Calculated properties

Q: What does r2SCAN give for K₃Tl(TeO₃)₂ in P-3?
A: The self-trapped electron level depth is 1.87 eV, the electron self-trapping energy is 0.77 eV and the depth of the self-trapped electron level on Te is 1.87 eV.